First-principles data

Compound & Case & Functional & Remark & ¹¹⁵In quadrupolar coupling constant C_Q [MHz] \\
\hline
non-crystalline In–Ga–Zn oxide with [In]:[Ga]:[Zn] = 2:1:1 & In atom (bonded to 5 O; to 6 O without the defect; 3.28 Å from the defect) at interstitial H (charge -1; as H on metal; nearest metals Ga at 1.5 Å, In at 2.3 Å, In at 2.9 Å, In at 3.1 Å and In at 3.3 Å) & LAK on r2SCAN geometries & such values missed their lab check, which had only other elements; a learned potential made the glass; usually not the lowest form at this charge; includes a lasting rearrangement of the glass & -197 \\